WC gives Ni2Au2In [C2/c] a D(E) averaged from about 0.4 eV below to about 0.4 eV above EF of 0.673 states/eV per atom.

r²SCAN predicts that L21 HfCo₂Al has a D(E) averaged from about 0.4 eV below to about 0.4 eV above EF of 0.360 states/eV per atom, a spin polarisation in the vicinity of the Fermi level of 72.12 % and a highest spin moment of any atom of 0.769 μB.

MS-PBEl gives the neutral silver vacancy (V_Ag) (site 2 of 2) in tetragonal Pd₅Ag₄Zn [P4/mmm] (40 atoms per supercell) a D(E) averaged from about 0.4 eV below to about 0.4 eV above EF of 0.533 states/eV per atom.

LDA gives monoclinic La₆SiP₂Se₃ [C2/m] a D(E) averaged from about 0.4 eV below to about 0.4 eV above EF of 0.323 states/eV per atom.

r2SCAN+rVV10 gives Co substituting for Fe in FeGe2 [I4/mcm] (1 in 8) a D(E) averaged from about 0.4 eV below to about 0.4 eV above EF of 0.429 states/eV per atom, a spin polarisation in the vicinity of the Fermi level of -10.84 %, a net μ_spin per cell of 12.66 μB and a highest spin moment of any atom of 1.990 μB.

r2SCAN+SOC gives orthorhombic In₉Ga₂Sn [Pmmm] a D(E) averaged from about 0.4 eV below to about 0.4 eV above EF of 0.431 states/eV per atom.

r²SCAN gives Ga substituting for Al (site 1 of 2) in WRu4Al3 [I4/mmm] (1 in 12) a D(E) averaged from about 0.4 eV below to about 0.4 eV above EF of 0.339 states/eV per atom.

HSE predicts that a fluorine atom occupying an oxygen lattice site (F_O) (5-fold site) in orthorhombic MgCu₂O₃ [Pmmn] (F doping level: 16.7%) has a D(E) averaged from about 0.4 eV below to about 0.4 eV above EF of 0.257 states/eV per atom.

r²SCAN predicts that a sulfur atom occupying a selenium lattice site (S_Se) in cubic MoCu₃Se₄ [P4̄3m] (1/16 substitution) has a D(E) averaged from about 0.4 eV below to about 0.4 eV above EF of 0.722 states/eV per atom.

HSE12s gives an antimony atom occupying a platinum lattice site (Sb_Pt) in tetragonal Pt₂Si [I4/mmm] (Sb doping level: 12.5%) a D(E) averaged from about 0.4 eV below to about 0.4 eV above EF of 0.319 states/eV per atom.

r2SCAN+rVV10 predicts that a silver atom occupying a platinum lattice site (Ag_Pt) in PtCoO₂ delafossite (Ag doping level: 14.3%) has a D(E) averaged from about 0.4 eV below to about 0.4 eV above EF of 0.144 states/eV per atom.

HSE predicts that hexagonal Mg₂PdGa₃ [P6₃/mmc] (remark: doubtful) has a D(E) averaged from about 0.4 eV below to about 0.4 eV above EF of 0.239 states/eV per atom.

r²SCAN predicts that orthorhombic Mn₅B₂Ge [Fmmm] has a D(E) averaged from about 0.4 eV below to about 0.4 eV above EF of 0.527 states/eV per atom, a spin polarisation in the vicinity of the Fermi level of 33.97 % and a highest spin moment of any atom of 2.437 μB.

r2SCAN+D3(BJ) gives a magnesium atom occupying a copper lattice site (Mg_Cu) in tetragonal SrCu₄As₂ [P4₂/mnm] (1/16 substitution) a D(E) averaged from about 0.4 eV below to about 0.4 eV above EF of 0.215 states/eV per atom.

HSE06+D3(BJ) gives a neutral Mo-on-Ti antisite (site 1 of 2) in Ti2WMoS8 [Pmm2] (24-atom cell) a D(E) averaged from about 0.4 eV below to about 0.4 eV above EF of 0.347 states/eV per atom.

MVS gives an arsenic atom occupying a germanium lattice site (As_Ge) in orthorhombic Pd₇InGe₂ [Fmmm] (1/6 substitution) a D(E) averaged from about 0.4 eV below to about 0.4 eV above EF of 0.323 states/eV per atom.

HSE predicts that a tin atom occupying an aluminum lattice site (Sn_Al) in hexagonal Sr₃NiAl₃Ge₂ [P6̄2m] (Sn doping level: 16.7%) has a D(E) averaged from about 0.4 eV below to about 0.4 eV above EF of 0.268 states/eV per atom.

GGA-PBEsol gives tetragonal ZrCo₄Ge₆ [I4̄2m] a D(E) averaged from about 0.4 eV below to about 0.4 eV above EF of 0.564 states/eV per atom.

r²SCAN predicts that a neutral tin antisite on the sulfur site (Sn_S) (next to 1 Sn and 2 Zr) in monoclinic SnZr₂MoS₈ [C2/m] (24 atoms per supercell) has a D(E) averaged from about 0.4 eV below to about 0.4 eV above EF of 0.266 states/eV per atom.

HISS gives an indium atom occupying a zinc lattice site (In_Zn) (5-fold site) in orthorhombic SrRh₂Zn₂ [Fmmm] (1/12 substitution) a D(E) averaged from about 0.4 eV below to about 0.4 eV above EF of 0.323 states/eV per atom.

LDA predicts that a neutral Pd vacancy (12-fold site) in Pd5SnSe [P4/mmm] (28-atom cell) has a D(E) averaged from about 0.4 eV below to about 0.4 eV above EF of 0.599 states/eV per atom.

HSE predicts that Cr substituting for Ti (site 1 of 2) in HfTi2NbN4 [P4mm] (1 in 8) has a D(E) averaged from about 0.4 eV below to about 0.4 eV above EF of 0.312 states/eV per atom, a spin polarisation in the vicinity of the Fermi level of -5.88 % and a highest spin moment of any atom of 2.341 μB.

r²SCAN predicts that Pt substituting for Au (site 1 of 3) in Sr2Au4ZnAl3 [C222] (1 in 12) has a D(E) averaged from about 0.4 eV below to about 0.4 eV above EF of 0.451 states/eV per atom.

HSE12s gives monoclinic Ta₇Mo [P2/m] a D(E) averaged from about 0.4 eV below to about 0.4 eV above EF of 0.978 states/eV per atom.